Calculated properties

Formula & Space group & Case & Method & Remark & Result \\
\hline
wurtzite GaN & P63mc & Li on Ga's site next to O on N's site, charge -1 & r²SCAN & such values missed their lab check & initial-state E_B(defective) − E_B(pristine) for N 1s, averaged over 2 atoms 2.5 Å from the defect center -1.46 eV; initial-state ΔBE(N 1s) vs. defect-free crystal (single atom at r = 2.6 Å from defect center) -1.48 eV; initial-state E_B(defective) − E_B(pristine) for N 1s, averaged over 2 atoms 3.7 Å from the defect center -0.16 eV; initial-state E_B(defective) − E_B(pristine) for N 1s, averaged over 2 atoms 4.0 Å from the defect center -0.17 eV \\
β-trisilicon tetranitride & - & hafnium substituting for silicon neighboring boron substituting for silicon, q = -1 & r²SCAN & such values missed their lab check & initial-state ΔBE(N 1s) vs. defect-free crystal (single atom at r = 1.0 Å from defect center) -1.50 eV; initial-state ΔBE(N 1s) vs. defect-free crystal (single atom at r = 1.7 Å from defect center) -0.36 eV; initial-state E_B(defective) − E_B(pristine) for N 1s, averaged over 2 atoms 2.6 Å from the defect center -0.81 eV; initial-state ΔBE(Si 2p) vs. defect-free crystal (single atom at r = 2.7 Å from defect center) -0.84 eV; initial-state E_B(defective) − E_B(pristine) for N 1s, averaged over 2 atoms 2.7 Å from the defect center -1.23 eV; initial-state E_B(defective) − E_B(pristine) for Si 2p, averaged over 2 atoms 3.1 Å from the defect center -0.52 eV \\